[r2SCAN meta-GGA] a-InGaZnO4 cooled at a rate of 3 × 10¹² K/s, 13 O atoms (those within 4 Å of the defect) at an O vacancy (charge +2; the missing O was bonded to 1 In, 1 Ga and 2 Zn; nearest metals Zn at 1.8 Å, Zn at 1.8 Å, Ga at 2.7 Å, In at 3.0 Å and Zn at 3.0 Å) (remark: not checked against measurements; a learned potential made the glass; includes a lasting rearrangement of the glass; without the cell's charged background, about 0.2 eV higher per unit of positive charge): site-averaged initial-state O 1s CLBE shift relative to the same sites without the defect = 0.24 eV